Simulation summary

Q: What does HSE06 on r2SCAN geometries give for a Ga atom (with a share of the trapped electrons; neighbours O at 1.93, 1.94 and 1.94 Å; nearest metal Ga at 2.42 Å; 5.1 Å from the defect) at an O vacancy holding one H (charge -1; as H on metal; the missing O was bonded to 2 Ga; nearest metals Ga at 1.9 Å, Ga at 2.3 Å, Zn at 2.6 Å, Ga at 2.9 Å and Zn at 3.0 Å) in amorphous oxide with a metal composition of In:Ga:Zn = 1:4:1 (remark: such values missed their lab check; a learned potential made the glass; metals trap two of the electrons, and in HSE06 such forms are almost never as stable as charge +1; the sign means little, as η is near 1)?
A: The nuclear quadrupole coupling constant C_Q of ⁷¹Ga is -31.9 MHz and the quadrupole asymmetry parameter η is 0.96.

Q: What does HSE06 on r2SCAN geometries give for a Ga atom (bonded to 4 O; 3.52 Å from the defect) at interstitial H (charge +1; as a hydroxyl; nearest metals Ga at 2.3 Å, Ga at 2.5 Å, In at 2.8 Å, Ga at 2.8 Å and In at 3.3 Å) in amorphous In-Ga-O with In:Ga = 1:5 (remark: such values missed their lab check; a learned potential made the glass; includes a lasting rearrangement of the glass)?
A: The nuclear quadrupole coupling constant C_Q of ⁷¹Ga is 18.3 MHz.